Computed values

| formula | system | theory | remark | lowest eigenvalue of ε(0) | middle principal value of the diagonalised static permittivity tensor | largest principal component of the total (electronic + ionic) static dielectric tensor |
|---|---|---|---|---|---|---|
| Ga-substituted rutile TiO2 with interstitial lithium (8-f.u. supercell, 1 Ga_Ti, 1 Li_i) | lowest arrangement found, stress-free, space group P-1, the ideal rutile cell's axes a ≤ b, single domain at 0 K and fixed strain | LDA | the same calculation in r2SCAN+rVV10 missed its lab check; functionals disagree over twofold along one direction; undoped rutile TiO2 comes out much too soft | 82.6 | 102 | 133 |